Compound & Symmetry & System & Theory & Remark & Result \\
\hline
hydroxylated hexagonal La2O3(0001), with 10.0 OH per nm² & - & surface O atom (bonded to H and 2 La, and to Ti of the adsorbate; 0.1 Å above the adsorbate-free surface's top heavy atom) beside the adsorbed product of the step O-H* + Ti(NMe2)4 → O-Ti(NMe2)3* + HNMe2, coverage 0.83 per nm² & r²SCAN+rVV10 & one of several forms of this termination; the surface is metastable, as it has a lower form; the product may have lower forms & oxygen–hydrogen bond length 0.96 Å; shortest O–La bond 2.52 Å; max. O-La bond distance 2.65 Å; distance from surface O to the bonded Ti atom of the adsorbate 2.12 Å \\
gas-phase oxidative addition Ru(acac)2(CO) + CH3CH2I → Ru(C2H5)(acac)2I(CO) & - & acac: acetylacetonate & transition-state theory with Eckart tunneling on PBE0-D3(BJ)//ωB97X-D3(BJ) & the same calculation in ωB97M-V missed its lab check on rates; part of the path wasn't followed, so the barrier may be higher; may be far slower at low pressure; backside and radical paths weren't searched & base-10 logarithm of the limiting high-pressure rate constant k$_∞$ in cm³ molecule⁻¹ s⁻¹ at 100 °C -28.5; base-10 logarithm of the limiting high-pressure rate constant k$_∞$ in cm³ molecule⁻¹ s⁻¹ at 200 °C -25.7; base-10 logarithm of the limiting high-pressure rate constant k$_∞$ in cm³ molecule⁻¹ s⁻¹ at 300 °C -23.9; base-10 logarithm of the limiting high-pressure rate constant k$_∞$ in cm³ molecule⁻¹ s⁻¹ at 400 °C -22.6 \\
amorphous In-Ga-Zn oxide (In:Ga:Zn = 5:1:3) & - & Zn atom (bonded to 4 O; 3.91 Å from the defect) at an O vacancy (charge +2; the missing O was bonded to 3 In and 1 Zn; nearest metals Zn at 2.1 Å, In at 2.5 Å, In at 2.6 Å, In at 2.8 Å and Zn at 3.1 Å) & DFT (r2SCAN) & such values missed their lab check; a learned potential made the glass; includes a lasting rearrangement of the glass & ⁶⁷Zn quadrupolar coupling constant C_Q -21.8 MHz; EFG asymmetry parameter η 0.80 \\
unsupported (100) nanosheet comprising 8 cationic layers of t-Hf$_{0.5}$Zr$_{0.5}$O$_2$ (P42/nmc) & - & indexed on a 3.6 × 3.6 × 5.2 Å cell, Hf and Zr in alternate planes, with 1 × (O replaced by 2 Cl) on each face per 37 Å² cell & r²SCAN+rVV10 & not checked against measurements & layer-resolved ECoN averaged over both slab faces, cation layer 1 from the surface 5.8; layer-resolved ECoN averaged over both slab faces, cation layer 2 from the surface 6.9; layer-resolved ECoN averaged over both slab faces, cation layer 3 from the surface 6.8; layer-resolved ECoN averaged over both slab faces, cation layer 4 from the surface 6.8 \\
CoAl & Pm-3m & free-standing 1.91 nm diameter [110] nanowire, 102 atoms per repeat, as Al51Co51 & RPBE on rescaled PBEsol geometries & not checked against measurements & excess energy with respect to bulk at 0 K 0.359 eV per atom; energy relative to bulk, normalised to the nominal surface area (T = 0 K) 2.36 J m⁻² \\
V substituted at the Ti position in non-crystalline Ti$_{47}$N$_{33}$O$_{20}$ & - & mean over sites & RPBE on r²SCAN geometries & not checked against measurements; a learned potential made the glass & energy of substitution with V and Ti chemical potentials taken from the bulk elements 1.12 eV \\
HCOOH(ads) → COOH(ads) + H(ads) on Mo(321) at a PhEt precoverage of 1.2 nm⁻² & - & 1.67 nm² cell, PhEt: ethylbenzene & harmonic transition-state theory on optB88-vdW//rev-vdW-DF2 & the same calculation in rev-vdW-DF2 missed its lab check on clean surfaces' barriers; any barrier to entering the layer is left out & log10 γ (reaction probability per gas-phase collision with the surface, no blocking by the layer, 300 °C) 0.0 \\
polar Pca2_1 Hf$_{0.5}$Zr$_{0.5}$O$_2$(111) slab between the (0001) faces of two ruthenium electrodes shorted together & - & 6 cation planes thick, ordered alloy, hcp Ru strained to fit the film, abrupt single-domain model, polarization counted from cubic fluorite, with Sc in place of all the outermost cations and 1/2 O removed for each outermost cation at its top interface, at the top electrode & RPBE on r²SCAN+rVV10 geometries & the same calculation in r2SCAN+rVV10 missed its lab check; includes any change in the interface's bonding & change in the interfacial barrier E$_C$ − E$_F$ on ferroelectric switching (P away from minus toward the electrode) 0.04 eV \\
lanthanum-doped HfO$_2$, monoclinic P21/c polymorph, 6.25% cation-site substitution, 1.56% of O sites vacant as compensation & - & clamped to the polar phase's (001) plane at 0% biaxial strain, in its own lowest orientation, one quasi-random Hf30La2O63 cell & r²SCAN+rVV10 & - & average dynamical charge of La, Born (transverse) 4.30 e; average dynamical charge of Hf, Born (transverse) 5.12 e; average dynamical charge of O, Born (transverse) -2.57 e \\
hexagonal gallium nitride & - & defect pair of F in an interstitial position and Mg at the Ga position, charge 0 & DFT (r2SCAN) & such values missed their lab check & N 1s E$_B$(defective) − E$_B$(pristine) in the initial-state picture for an atom 2.0 Å from the defect centre -1.01 eV; average initial-state N 1s core-level shift (CLS, binding-energy scale) from pristine bulk for 2 atoms in the shell 2.3 Å from the defect center, lower in value of the shell's 2 environments -0.89 eV; initial-state chemical shift of the nitrogen 1s binding energy, referenced to the perfect lattice, for the atom with the higher value of 2 distinct kinds lying 2.3 Å from the centre of the defect 2.27 eV; N 1s E$_B$(defective) − E$_B$(pristine) in the initial-state picture for an atom 3.3 Å from the defect centre 0.20 eV; initial-state chemical shift of the N 1s binding energy with respect to the defect-free host, averaged over 2 atoms located 3.5 Å from the center of the defect 0.13 eV \\
wurtzite Zn0.67Mg0.33O with Na on 8.33% of the cation sites and compensating vacancies on 4.17% of the O sites & - & stress-free, one quasi-random Zn28Mg16Na4O46 cell, uniform polarization reversal through the layered hexagonal structure & DFT-PBEsol & the same calculation in r2SCAN+rVV10 missed its lab check; real films switch at far lower fields & intrinsic coercive field from max. dE/dP along the path, forward switching 11.4 MV/cm; intrinsic switching field from the maximum slope of the energy path, backward 11.0 MV/cm \\
tetragonal PbTiO3 & P4mm & Br on O's site, on the 1b site with 1 Ti neighbours at a mean 1.76 Å & DD-RSH-CAM & a further charge may be stable; this method missed its lab check & highest stable defect charge state 1 e; q$_{min}$ (lowest stable charge state) 0.00 e \\
binding of NO$_3$⁻ to [Au(NO$_3$)(H$_2$O)] in water to give [Au(NO$_3$)$_2$]⁻ and H$_2$O & - & ligand, in any protonation state: nitrate & ωB97M-V/C-PCM//B3LYP-D4 with no outer waters & the same calculation in ωB97M-V/SMD missed its lab check & base-10 logarithm of the binding constant K at 25 °C 3.6 \\
pristine AlN(10$\bar{1}$0) & - & C atom (bonded to 3 H and N; one of 4 alike) of intact adsorbed Hf(NEtMe)4, coverage 0.59 per nm² & PBEsol ΔSCF on r²SCAN+rVV10 geometries & its lab check passed, but had no case like this; partly dissociated, with a bond stretched by over 18%; at best metastable, as a reacted form is lower & binding energy E$_b$ of the carbon 1s level with respect to the vacuum level of the surface without adsorbates (calibrated to one measured line) 290.26 eV \\
intermediate of the gas-phase ligand exchange Rh(Me-amd)(CO)2 + AlCl3 → RhCl(CO)2 + Al(Me-amd)Cl2 & - & singlet, with both the old and the new bonds; Me-amd: N,N'-dimethylacetamidinate & ωB97M-V//ωB97X-D3(BJ) & not checked against measurements & relative enthalpy at 298 K (vs. separated reactants) -186.6 kJ mol⁻¹ \\
single In-for-Ni substitution 4.3 Å under the terminating Al plane of NiAl(100) & - & - & rev-vdW-DF2 & this method missed its lab check on pure metals; the clean slab may be magnetic & substitutional formation energy E$_f$ (μ_In from gaseous InH$_3$ minus 3/2 H$_2$, μ_Ni from ferromagnetic solid Ni) 1.05 eV \\
elementary step Si$_2$Cl$_6$* → 2 SiCl$_3$* on a tetragonal MoSi$_2$(112) slab with Si termination and 6.5 Cl/nm² preadsorbed & - & 1.24 nm² cell & rev-vdW-DF2 & this method missed its lab check on clean surfaces' barriers; the surface itself rearranges; the layer rearranges into a higher form than its reference, and a lower one may exist; may include a further rebuilding of the surface; a lower path, on which other bonds change too, may exist; the clean surface's value is doubtful & coverage-induced shift of the transition-state energy from its clean-surface value, both relative to the gas phase 3.04 eV \\
amorphous 3:1:2 indium-gallium-zinc oxide & - & Ga atom (bonded to 5 O; 2.49 Å from the defect) at an O vacancy with one H 2.8 Å away (charge -1; as H on metal; the missing O was bonded to 2 In, 1 Ga and 1 Zn; the metals nearest to the vacant site are In at 1.5 Å, In at 2.1 Å, Zn at 2.2 Å, Ga at 2.2 Å and Ga at 3.4 Å) & HSE06 on r²SCAN geometries & such values missed their lab check; a learned potential made the glass; metals trap two of the electrons, and in HSE06 such forms are almost never as stable as charge +1 & ⁷¹Ga quadrupole coupling constant (C_Q) -24.4 MHz \\
P segregant at the Σ11 (332)[1$\bar{1}$0] STGB in fcc Cu & - & substituting for Cu 0.6 Å from the boundary plane, one solute atom per 1.20 nm² & DFT (r2SCAN) & this method missed its lab check & ΔE$_{seg}$ (bulk Cu substitutional reference, negative = exothermic segregation) -0.57 eV \\
Ru(0001), with a quarter layer of O in hcp hollows (2×2) & - & recoil ejection of O from the surface, kick 25° from the outward normal at a random open azimuth to the O atom, which has 3 O-Ru bonds to the surface and is outermost, 1.01 nm² cell at 0 K, one trajectory after a recoil of 7.612 eV & r²SCAN molecular dynamics & - & restoring force on O at 6.8 fs 4.36 eV/Å; restoring force on O at 13.69 fs 3.88 eV/Å; restoring force on O at 25.16 fs 1.80 eV/Å; restoring force on O at 38.81 fs 0.84 eV/Å; restoring force on O at 59.79 fs 0.30 eV/Å \\
a-InGaZnO$_4$ model prepared by cooling at 3 K/ps & - & O atom (bonded to 1 In, 1 Ga and 1 Zn; 3.80 Å from the defect) at interstitial H (charge +1; as a hydroxyl; nearest metals Ga at 2.2 Å, Zn at 2.4 Å, Zn at 2.4 Å, Zn at 2.5 Å and In at 2.7 Å) & LAK on r²SCAN geometries & such values missed their lab check; a learned potential made the glass; the sign means little, as η is near 1 & ¹⁷O quadrupole coupling C_Q (eQV_zz/h) -2.87 MHz \\
hydroxylated rutile SnO2(110), with 4.7 terminal OH and 4.7 bridging OH per nm² & - & O atom (in C2H3O2; bonded to C, and to Sn of the surface) of the adsorbed product of the step OH* + AcOH → OAc* + H2O, coverage 0.78 per nm² & PBEsol ΔSCF on r²SCAN+rVV10 geometries & its lab check passed, but had no case like this; the product may have lower forms & binding energy E$_b$ of the oxygen 1s level with respect to the vacuum level of the surface without adsorbates (calibrated to one measured line) 537.11 eV; binding energy offset of the oxygen 1s photoemission peak from the substrate's own peak 1.17 eV \\
product complex of the gas-phase protolysis W((CH3)3CN)2(N(CH3)2)2 + N2H4 → W((CH3)3CN)2(N(CH3)2)(NH2NH) + HN(CH3)2 & - & singlet & ωB97M-V//ωB97X-D3(BJ) & not checked against measurements & relative enthalpy at 298 K (vs. separated reactants) -38.2 kJ mol⁻¹ \\
short-circuited metal-insulator-metal stack of hexagonal wurtzite GaN(0001) with IrO$_2$-terminated SrIrO$_3$(001) on both sides & - & 8 cation planes thick, cubic perovskite SrIrO3 strained to fit the film, single domain, at the interface that the polarization points toward & r²SCAN+rVV10 & not checked against measurements; an electrode reconstructed; an interface reacted & d$_{int}$ (last cation plane of the film to first plane of the electrode) 2.25 Å; Δz$_{buckling}$ (first electrode layer) 1.09 Å; total Bader charge in the interface-side half of the electrode slab -4.40 e/nm²; mean Bader charge on the outermost nitrogen atoms of the film -1.59 e; maximum height of the film's N atoms above its outermost cation plane -0.43 Å \\
hafnium carbide & Fm$\bar{3}$m & migration of the Cl interstitial, at rest Cl takes a site of C and pushes that atom out & PBEsol + harmonic transition-state theory on rescaled r²SCAN geometries and vibrations & not checked against measurements; a lower path may have been missed; most of the impurity would be trapped at vacancies, so a measured diffusivity would be lower & common logarithm of the diffusion constant in m² s⁻¹ at 100 °C -77.4; common logarithm of the diffusion constant in m² s⁻¹ at 400 °C -46.3; common logarithm of the diffusion constant in m² s⁻¹ at 800 °C -31.9; diffusion E$_a$ (local Arrhenius slope, 400 °C) 5.15 eV; log₁₀[D₀/(m² s⁻¹)] at 400 °C -7.7 \\
a free-standing (011) film of 8 cation layers cut from polar orthorhombic (Pca21) HfO2 & - & polar axis c, with 1 × (O replaced by 2 Cl) on each face per 37 Å² cell & one-shot HSE06 on r²SCAN+rVV10 orbitals and geometries & not checked against measurements; includes the effect of the field from its faces' net charge; the bare film is only metastable; it may have no barrier to the lower form; only metastable & oxygen-to-chlorine substitution energy of the bare film per O replaced by 2 Cl (reactant HCl, byproduct H$_2$O, negative if favorable) -2.285 eV \\
reaction AlH2(N(CH3)3)* → AlH2* + N(CH3)3* on Al/Cu-terminated η2-CuAl(001) (axes b < c < a) & - & - & optB88-vdW//rev-vdW-DF2 & the same calculation in rev-vdW-DF2 missed its lab check & activation energy from the adsorbed reactant 0.81 eV \\
monoclinic ZrO2 & P21/c & C on O's site next to Mg on Zr's site, charge -2, on the O site with 3 Zr at 2.05 to 2.16 Å & DFT (r2SCAN) & such values missed their lab check & initial-state O 1s ΔBE referenced to the defect-free host (1 atom, distance to defect center 3.3 Å, algebraic minimum over 2 nonequivalent sites at that distance) -0.42 eV; initial-state chemical shift of the oxygen 1s binding energy, referenced to the perfect lattice, for the atom with the higher value of 2 distinct kinds lying 3.3 Å from the centre of the defect -0.32 eV; O 1s E$_B$(defective) − E$_B$(pristine) in the initial-state picture for an atom 3.5 Å from the defect centre -0.33 eV; initial-state chemical shift of the O 1s binding energy with respect to the defect-free host, averaged over 2 atoms located 3.8 Å from the center of the defect -0.69 eV \\
monolayer WSe$_2$ & - & one impact of a neutral 50 eV Ar atom, incident along the normal, aimed at a point 0.1 Å from the middle of the widest gap between the top atoms, on a line that passes 1.81 Å from Se at the top and 1.94 Å from Se at the top, slab at 0 K, depths below the host's highest atom, negative above it & r²SCAN molecular dynamics & one trajectory, not a mean & nearest-neighbor distance of the projectile at t = 0.8 fs 3.87 Å; nearest-neighbor distance of the projectile at t = 5 fs 3.31 Å; nearest-neighbor distance of the projectile at t = 9.2 fs 2.79 Å; nearest-neighbor distance of the projectile at t = 13.5 fs 2.34 Å; nearest-neighbor distance of the projectile at t = 18 fs 2.02 Å; nearest-neighbor distance of the projectile at t = 19.9 fs 1.94 Å \\
cobalt & P6$_3$/mmc & ledge along [$\bar{1}$2$\bar{1}$0] on the (10$\bar{1}$0)-oriented surface, unreconstructed, terrace ending in a close pair of planes, one layer high, from the vicinal (20-21) surface with terraces 7.9 Å wide, lowest-energy edge termination in PBEsol, whose least coordinated atom is Co with 8 neighbours & LDA on rescaled PBEsol geometries & such dipoles came out smaller than the few measured ones & step dipole per period along the edge (positive values lower the work function) -0.028 D \\
alpha-quartz silica & - & defect pair of a vacant O site and Hf at the Si position, charge +2, atom: Hf with 6 O at 1.88 to 2.59 Å, part of the defect & HSE06 ΔSCF on r²SCAN geometries & such values missed their lab check, which had only other elements; an unsure alignment; the frozen core may make Hf's shifts 10 to 20% too large & ΔE$_B$(Hf 4f) relative to Hf_Si (q = 0) 2.08 eV \\
ligand-exchange pathway from Rh(CH$_3$)F$_5$ + Al(CH$_3$)$_3$ to Rh(CH$_3$)$_2$F$_4$ + Al(CH$_3$)$_2$F in the gas phase & - & - & ωB97M-V//ωB97X-D3(BJ) & not checked against measurements; a species has a lower, rearranged form; a far lower saddle may exist; a species is a high-lying quartet, not what would really form & transition-state enthalpy at 298 K relative to the separated reactants, quartet path, step 2 of 2 -391.3 kJ mol⁻¹ \\